First-principles data

## a-InGaZnO4 (cooling rate 3 K/ps), O atom (bonded to 1 In, 1 Ga and 1 Zn; to 1 In, 1 Ga and 2 Zn without the defect; 3.39 Å from the defect) at an O vacancy (charge 0; the missing O was bonded to 1 In, 1 Ga and 2 Zn; nearest metals Zn at 1.7 Å, Ga at 1.8 Å, Zn at 2.3 Å, In at 2.4 Å and Zn at 2.9 Å)
r2SCAN meta-GGA results
remark: such values missed their lab check; a learned potential made the glass
C_Q(¹⁷O): 4.52 MHz
quadrupolar asymmetry parameter ηQ: 0.59